At the r2SCAN level, an O atom (neighbours Ga at 1.80 Å (which has 3 O), Ga at 1.83 Å (4 O), Zn at 2.00 Å (4 O); 2.49 Å from the defect) at an O vacancy (charge +1; the missing O was bonded to 3 Ga; nearest metals Ga at 1.8 Å, Ga at 2.0 Å, Ga at 2.4 Å, Ga at 2.8 Å and Zn at 3.4 Å) in amorphous InGaZnO4 (cooled at 3 K/ps) (remark: a learned potential made the glass; this form is never the stable one in HSE06) shows a net s spin on the atom (in its PAW sphere) of 0.004 electrons and a net p spin on the atom (in its PAW sphere) of 0.065 electrons.